Simulation summary

[DFT-r2SCAN] Sn2Si5Ge7 (space group Imm2), Imm2 order with 48% unlike pairs: energy measured from that of the Imm2 ordering with an unlike-pair fraction of 29% = -5.971 meV/atom
[PET-OMat-S (machine-learned potential)] orthorhombic In7P5As2 (space group Imm2, no. 44), ordered Imm2 structure with 48% unlike-atom pairs: energy measured from that of the Imm2 ordering with an unlike-pair fraction of 29% = -0.256 meV/atom